Computed values

Compound  System  Functional  Remark  Nuclear quadrupole interaction constant C_Q(¹¹⁵In) [MHz]  EFG asymmetry parameter η
amorphous InGaZnO4 of low density (5.24 g/cm³)  In atom (bonded to 6 O at 2.10 to 2.50 Å), defect-free, quenched sample 2  DFT-r2SCAN  such values missed their lab check, which had only other elements; a learned potential made the glass  -246  0.35